Calculated properties

## CTe₃Se (space group No. 8)
rev-vdW-DF2 results
average distance from the Se site to its 2 nearest neighbors: 2.809 Å

## TiSiSe4 (space group P2)
GGA-PBE results
average distance from the Se site to its 2 nearest neighbors: 2.347 Å

## silicon(IV) selenide (space group No. 5)
GGA-PBEsol results
average distance from the Se site to its 2 nearest neighbors: 2.303 Å